Computed values

Formula  Symmetry  Case  experimental value  Method  Result
ordered Sc0.5Ga0.5N(11-20) surface  No. 166  4.7-Å-thick slab  -  DFT-PBEsol  electron affinity (EA) 3.71 eV
C49-titanium disilicide(001) surface  -  5.4-Å-thick slab  TiSi2 (Fddd): work function 3.95 eV  DFT-PBEsol  E_vac − EF 4.33 eV
PdGe (palladium monogermanide)  No. 198  -  -  DFT-PBE  ΔHf -0.35 eV atom⁻¹
Pb4SnS2Te3(11-20) surface  No. 166  4.4-Å-thick slab  -  HSE03  computed bandgap energy 1.64 eV
ordered HgSe0.25S0.75  No. 215  -  -  PET-OMAD-S (machine-learned potential)  ΔE_mix vs. F-43m HgS and F-43m HgSe 3.534 meV atom⁻¹
CsCl-type YCu(110) surface  -  9.7-Å-thick slab  -  DFT-PBEsol  mean nearest-neighbour distance 2.803 Å; separation of the film's two opposite outermost atomic planes 7.403 Å; shortest interatomic distance 2.784 Å
ordered Mg0.2Zn0.8Se0.2Te0.8  No. 44  -  -  PET-OMat-S (machine-learned potential)  ΔHf -0.58 eV atom⁻¹
Al2PAs  P3m1  -  -  vdW-DF-C09  computed lowest direct bandgap 1.932 eV
ordered ZnTe0.5Se0.5  No. 115  -  -  DFT-PBEsol  lattice parameter a 4.144 Å; cell length c 5.838 Å
Pd3CuSn4  P-3m1  -  -  MACE-MPA-0 (machine-learned potential)  cell volume per atom 20.5 Å3/atom
gamma-titanium aluminide  -  indium atom occupying an aluminum lattice site, substitution level 1/16  -  DFT-PBEsol  substitutional energy 0.44 eV
phenacite-type germanium nitride(0001) surface  -  4.6-Å-thick slab  -  WC  VBM depth below vacuum 5.99 eV
Co3NiSi8  No. 221  -  -  SCAN  DOS within ~0.4 eV of EF 0.266 states/eV per atom
Si5C3  No. 215  neutral vacancy on the silicon sublattice (next to 4 Si), 32-atom host supercell, Si-rich regime  -  PET-OMat-S (machine-learned potential)  formation enthalpy 1.41 eV
Zn3Tl3Al2GaO12  Cm  -  -  DFT-PBE  ΔHf -1.52 eV atom⁻¹
orthorhombic barium hydride(010) surface  -  4.1-Å-thick slab  -  DFT-PBEsol  electron affinity (EA) 1.56 eV